HSE06 run on cubic NiIrScMg (F-43m) finished: calculated VBM–CBM gap = 0.0 eV
HSE06 run on zircon-type gadolinium(III) arsenate, +2.25% shear strain between [110] and [001] finished: calculated VBM–CBM gap = 6.1 eV